| crystal | case | functional | remark | result |
|---|---|---|---|---|
| SiO$_2$ on strained Si$_{0.75}$Ge$_{0.25}$(001), lattice-matched in-plane to Si | Si dangling bond (backed by two Si and one Ge, a model of the Pb1 centre) near the interface, 1.0 Å into the Si0.75Ge0.25 from interface 1, total charge 0, reaction: Si-H + HF → Si-F + H2 | r2SCAN meta-GGA | one path at one site in one model; the reactants have a lower arrangement; the products have a lower arrangement; only H's modes are counted; not checked against measurements | zero-point energy correction to the forward activation energy, with hydrogen -0.103 eV; zero-point vibrational energy (ZPVE) correction to the forward barrier height, deuterium case -0.073 eV; change in reverse barrier height due to zero-point energy, H case -0.027 eV; ZPE(transition state) − ZPE(final state) for deuterium -0.019 eV; zero-point energy contribution to ΔE of reaction, with hydrogen -0.075 eV; zero-point energy correction to the reaction energy, with deuterium -0.053 eV |
| reaction Mo(acac)3(g) + 9 H2O2(g) → Mo(s) + 9 CO2(g) + 6 CO(g) + 39/2 H2(g) | acac: acetylacetonate | optB88-vdW//rev-vdW-DF2 | this method missed its lab check, putting depositions too far uphill | reaction energy (electronic) -12.77 eV; Gibbs free energy of reaction at 200 °C and 1 bar partial pressure of each gas -31.92 eV; Gibbs free energy of reaction at 300 °C and 1 bar partial pressure of each gas -35.03 eV; Gibbs free energy of reaction at 400 °C and 1 bar partial pressure of each gas -38.16 eV |